LAK predicts that RbCdIrBr5Cl [P1] (remark: doubtful: it includes the strain energy of another functional's geometry) has an energy of mixing from RbCdIrCl6 and RbCdIrBr6 in the P312 structure of -0.996 meV/atom.